SiC (space group P6_3mc, no. 186), W dopant on the Si sublattice at the C core of the 90° Shockley partial on the basal plane, 4H polytype, Burgers vector 1/3⟨1-100⟩, line along ⟨11-20⟩, glide plane (0001), core structure: glide set, with the single-period reconstruction, one defect per 12.3 Å of line
functional: r²SCAN
shortest bond length of W at the dislocation core in the 0 charge state: 1.83 angstrom
Löwdin Q(W), core site, charge state 0: 1.16 e
distance r from the core center, most stable site, charge state 0: 1.4 angstrom
percentage excess in Voronoi volume, in the pristine core, at its preferred site in charge state 0: 2.1 %